Simulation summary

compound, symmetry, method, remark, mixing energy relative to Co2Si and Co2Ge in the Pnma structure [meV atom⁻¹]
ordered Co2Si0.25Ge0.75, "Pm, monoclinic", HSE, doubtful: it includes the strain energy of another functional's geometry, 14.59